First-principles data

Compound & Symmetry & Case & Theory & Remark & Result \\
\hline
polar orthorhombic (Pca21) ZrO2 & - & (111) film at 0% biaxial strain, uniform polarization reversal with the polar and spacer layers swapping roles & r2SCAN+rVV10 & - & average anion displacement during polarization switching, measured against the cations 0.577 Å; average effective charge carried by an anion during switching -1.97 e \\
molybdenum (Mo) & Im-3m & freestanding (100) thin film (t = 1.1 nm), slab of 7 atomic layers, ordered N adlayer (10.1 atoms/nm²) on the top surface & r²SCAN & magnetic here, unlike the bulk, perhaps spuriously & relaxed interlayer distance between layers 1 and 2 from the top 1.788 Å; relaxed interlayer distance between layers 2 and 3 from the top 1.528 Å; relaxed interlayer distance between layers 3 and 4 from the top 1.603 Å \\
InGaZnO4 (amorphous) & - & Zn atom (bonded to 3 O; to 4 O without the defect; 2.16 Å from the defect) at an O vacancy holding one H (charge -1; as H on metal; the missing O was bonded to 1 In, 1 Ga and 1 Zn; nearest metals Ga at 1.4 Å, In at 1.7 Å, Zn at 2.2 Å, Zn at 3.3 Å and In at 3.5 Å) & HSE06 on r2SCAN geometries & such values missed their lab check; a learned potential made the glass; metals trap two of the electrons, and in HSE06 such forms are almost never as stable as charge +1 & ⁶⁷Zn C_Q 51.0 MHz \\
amorphous Si3N4 surface with 4.3 NH2 nm⁻² and 4.3 NH nm⁻² & - & reaction [C5HF6O2]* + Hf(NMe2)4 → NMe2* + [C5HF6O2]Hf(NMe2)3 (Hf(NMe2)4 = tetrakis(dimethylamido)hafnium) at a full inhibitor layer of hexafluoroacetylacetone (enol) (bound by Hhfac + NH2* → C5HO2F6* + NH3; 1.7 per nm²), less one molecule per cell,, 1.16 nm² periodic slab, gas held at 10 Pa & transition-state theory on HSE06-D3(BJ)//r2SCAN+rVV10 & not checked against measurements; from a constrained structure, not a true saddle; its edge-sharing tetrahedra may be unusually reactive; one patch of a glass that a learned potential made; the slab has a lower form; with estimated vibrations & log10 of the net turnover frequency in s⁻¹ at 150 °C, neglecting competing reactions -27.1; log10 of the net turnover frequency in s⁻¹ at 250 °C, neglecting competing reactions -22.8; log10 of the net turnover frequency in s⁻¹ at 350 °C, neglecting competing reactions -19.8 \\
amorphous In-Ga-Zn-O (In:Ga:Zn = 3:1:2) & - & Zn atom (bonded to 4 O; 2.90 Å from the defect) at an O vacancy holding one H (charge +1; as H on metal; the missing O was bonded to 2 In, 1 Ga and 1 Zn; nearest metals In at 2.0 Å, In at 2.2 Å, Ga at 2.3 Å, Zn at 2.9 Å and Ga at 3.3 Å) & LAK on r2SCAN geometries & such values missed their lab check; a learned potential made the glass & ⁶⁷Zn C_Q -31.1 MHz \\
As dangling bond (backed by one Al, one Ga and one In) with added Cl near the interface of Al2O3 on As-terminated In0.5Ga0.5As(001) & - & in the In0.5Ga0.5As layer, 0.8 Å from its lower arsenic-terminated (001) boundary with Al2O3 (interface 2) & HSE06 & one site in one model; the defect moves or rebonds away from this site; the site was built around H, so may be tight; a lower structure may be missing; the passivant doesn't stay bonded at the defect; includes a wider rearrangement of the stack; not checked against measurements & passivation energy ΔE_pass w.r.t. molecular Cl2 at E_F − E_VBM = E_g/2 in In0.5Ga0.5As (< 0 if exothermic) -1.15 eV; passivation reaction energy (negative if exothermic) from HCl, releasing 1/2 H2 (Fermi level at mid-gap of In0.5Ga0.5As) -0.17 eV \\
bare Cu(111) & - & etch step XeF2(g) → F (on 3 Cu) + XeF (on 2 Cu) (XeF2 breaking its Xe-F bond), 0.88 nm² cell & RPBE//r2SCAN+rVV10 & not checked against measurements & energy of the product relative to the separated reactants -1.07 eV \\
Si-O bond breaking by F⁻ (aqueous, SiO_xN_y cluster model Si(NHSiH3)2(OH)-OSiH3) & - & 3 additional explicit water molecules, 1 M etchant, associative mechanism & LC-ωPBE-D3(BJ)/SMD//B3LYP-D4 & this method missed its lab check & Gibbs free energy of the reactant complex relative to the separated reactants at 25 °C 30.4 kJ/mol; Gibbs free energy of the first transition state (Si-F bond formation) relative to the separated reactants at 25 °C 48.8 kJ/mol; Gibbs energy of the addition intermediate at 25 °C measured from the isolated reactants 30.1 kJ/mol; ΔG of TS2 vs. separated reactants (Si–O cleavage, 25 °C) 81.0 kJ/mol; Gibbs free energy of the product complex relative to the separated reactants at 25 °C 45.8 kJ/mol \\
Cr(CO)6 adsorbate on a clean TiO2(101) substrate (anatase phase) & - & intact molecule, surface coverage 0.86 nm^-2 & HSE06-D3//r2SCAN+rVV10 & not checked against measurements & binding energy to the surface (negative if bound) -0.93 eV \\
RhCl(PF3)2 on Rh(211) & - & - & detailed balance with unit sticking on rev-vdW-DF2 & this method missed its lab check on binding energies; a bond is so stretched that an adsorbate may be little more than its pieces; some starts fell apart, so it may be short-lived & common logarithm of the desorption rate coefficient k_des in s⁻¹ at 200 °C -26.8; common logarithm of the desorption rate coefficient k_des in s⁻¹ at 300 °C -19.1; common logarithm of the desorption rate coefficient k_des in s⁻¹ at 400 °C -13.7 \\
ZnO(10-10) (wurtzite, P6_3mc, bare surface) & - & ligand transfer O* + COF2 → O-COF* + F*, which hands F to a top Zn atom (originally bonded to 3 O), A = 1.34 nm² per surface cell & r2SCAN+rVV10 & - & equilibrium length of the newly formed F-Zn bond in the optimized product structure 1.91 Å; equilibrium length of the newly formed C-O bond in the optimized product structure 1.29 Å \\
otherwise hydrogen-covered germanium (001)-(2×1) surface & - & reaction SiH2Cl2(g) → SiH2Cl* + Cl* (dissociative adsorption; SiH2Cl goes to the Ge atom and Cl to the Si atom) at the two atoms of one dimer (bare Ge and bare Si), lateral cell area of 2.56 nm² & r2SCAN+rVV10 & - & Si-Ge internuclear distance across the new bond in the optimized product structure 2.38 Å; Cl-Si internuclear distance across the new bond in the optimized product structure 2.08 Å \\
gas-phase ion-pair dissociation e⁻ + PtF3 → PtF2⁺ + F⁻ + e⁻ & - & - & CCSD(T)//ωB97X-D3(BJ) & not checked against measurements & thermochemical onset at 0 K 10.38 eV \\
amorphous In-Ga-Zn-O (In:Ga:Zn = 1:3:2) & - & Ga atom (bonded to 4 O; 3.80 Å from the defect) at an O vacancy holding one H (charge -1; as H on metal; the missing O was bonded to 1 Ga and 3 Zn; nearest metals Ga at 1.6 Å, Zn at 1.6 Å, Ga at 2.0 Å, Ga at 3.2 Å and Ga at 3.3 Å) & r²SCAN & such values missed their lab check; a learned potential made the glass; it may ionize in a larger cell; metals trap two of the electrons, and in HSE06 such forms are almost never as stable as charge +1; the sign means little, as η is near 1 & C_Q(⁷¹Ga) -17.0 MHz; asymmetry parameter η of the electric field gradient tensor 0.98 \\
Al3Li & Pm-3m & stoichiometric crystal & r2SCAN + transition-state theory with r2SCAN vibrations & this method missed its lab check on diffusion in compounds; a lower path may exist & E_a of the formula-unit net-transport diffusivity (not tracer) at 300 °C 1.84 eV; log10 of the mass-transport (not tracer) diffusion coefficient of whole formula units in cm²/s at 100 °C -25.5; log10 of the mass-transport (not tracer) diffusion coefficient of whole formula units in cm²/s at 300 °C -16.7; log10 of the mass-transport (not tracer) diffusion coefficient of whole formula units in cm²/s at 400 °C -14.3; D_0(formula unit), net transport, not tracer 0.3 cm²/s; activation volume for net-transport (non-tracer) diffusion of whole formula units 1.00 atomic volumes \\
zirconium disilicide (ZrSi2) & Cmcm & (110)-oriented surface, outer planes as cut: Si/Zr/Zr/Si at depths of 0.0/0.5/1.3/1.8 Å, axes: 3.7 × 14.8 × 3.7 Å & optB88-vdW//rev-vdW-DF2 & not checked against measurements & surface energy σ (at mid-range chemical potentials) 2.18 J/m2 \\